First-principles data

Q: What does r2SCAN ΔSCF on r2SCAN+rVV10 geometries give for an F atom (in C4F5; bonded to C; F-C 1.36 Å) of reacted hexafluorobutadiene (split into C4F5 (on O) and F (on Hf)) on aminated monoclinic HfO2(001), with 3.8 bridging NH2 and 3.8 bridging OH per nm² (coverage 0.95 per nm²) (remark: not checked against measurements; the surface is metastable, as it has a lower form; other products may be lower; less sure, as electrons probably drifted into a level that the hole pulls down)?
A: The core-level F 1s binding-energy shift relative to F bonded to C in gaseous C4F6, F-C 1.35 Å is -2.05 eV and the final-state (screening) part of the F 1s shift (relative to F bonded to C in gaseous C4F6, F-C 1.35 Å) is -1.12 eV.

Task: estimate the r2SCAN on r2SCAN+rVV10 geometries result for a C atom (in CF; bonded to F, and to 4 W of the surface) of reacted CF3 (split into CF (on W) and 2 × F (on W)) on bare W(110) (coverage 0.88 per nm²) (remark: other products may be lower).
Answer: Bader effective charge of carbon in the ground state -0.41 e, Bader charge on core-ionised C, counting the hole's positive charge -0.74 e and number of electrons gained by the adsorbate on core-hole formation from Bader analysis, which overestimates the charge transfer 1.07

Task: estimate the r²SCAN result for Cr diffusion by exchange with a vacancy in Ni3Si (trinickel silicide) [No. 221] (on Ni's site, paired with a vacancy of Ni).
Answer: Bader charge on Cr at the saddle point 0.78 e, m_Cr at the TS 2.69 Bohr magnetons, saddle-point relaxation volume 2.8 Å^3, closest Cr-Ni contact in the saddle-point configuration 2.43 Å and closest Cr-Si contact in the saddle-point configuration 2.49 Å

Q: What does r²SCAN give for cadmium-doped GaAlAs2 (P-4m2) containing 6.8×10²⁰ cm⁻³ of substitutional Cd_Al (6.25% of that sublattice) (ordered alloy, periodic array of neutral dopants, at the undoped r2SCAN lattice, no spin-orbit coupling) (remark: the same calculation in HSE06 missed its lab check)?
A: The calculated ΔE_g on doping (host-like band edges) is -0.081 eV.

Q: What does PBEsol on r2SCAN+rVV10 geometries give for an MFM capacitor at 0 V (ferroelectric: Pca21 Hf0.5Zr0.5O2 (001), both electrodes: Si-terminated CoSi2 (001)) (8 cation planes thick, ordered alloy, fluorite-type CoSi2 strained to fit the film, abrupt single-domain model, polarization counted from cubic fluorite, with 1/2 N added for each outermost cation at its top interface, polarized away from the top interface) (remark: not checked against measurements; the electrode is strained by up to 5.1%; includes any change in the interface's reconstruction)?
A: The energy change on adding nitrogen to the stoichiometric interface from N2 at 0 K, no correction applied is -1.65 eV per N added.

Q: What does r2SCAN ΔSCF on HSE06 geometries give for an O atom (bonded to 1 Ga at 1.85 Å, 1 Zn at 1.89 Å and 1 In at 2.19 Å; 3.6 Å from the defect's centre; 1.7 Å into the amorphous In3GaZn2O8 from the interface) at an In vacancy with added H (charge -2; 2.3 Å into the amorphous In3GaZn2O8 from the interface) in a stack of bilayer of a-Al2O3 on top of a-In3GaZn2O8 (remark: atoms' shifts narrowly missed their lab check; one small model of the interface; includes a wider rearrangement of the stack; atoms move off their sites)?
A: The oxygen 1s binding energy minus its average over the interior of the amorphous In3GaZn2O8 lacking the defect is -0.60 eV.

Task: estimate the r2SCAN+rVV10 result for WSSe bilayer undergoing AbA BcB → AbA CaC interlayer sliding, layers Se-W-S (lower) and S-W-Se (upper) counted from the bottom (under a vertical pressure of 1 GPa, sites lettered from the bottom, anions in capitals) (remark: not checked against measurements).
Answer: shear domain wall energy (Frenkel-Kontorova model) 1.140 eV/nm, Frenkel-Kontorova tensile soliton energy 1.810 eV/nm and tensile domain wall width (Frenkel-Kontorova model) 5.84 nm

Task: estimate the HSE result for the Bi–Se complex (Bi_{Si}–Se_{Si}) in Si (elemental silicon) (charge 0, spin 1/2, about C3v symmetry, nucleus: Si with 4 Si at 2.36 Å, 4.45 Å from the atom with the most spin, mean of 3 alike) (remark: probably depends on the cell's size).
Answer: site spin magnetisation (Voronoi-cell integration) 0.002 electrons and net s-electron spin within the atom's projector augmented-wave sphere 0.001 electrons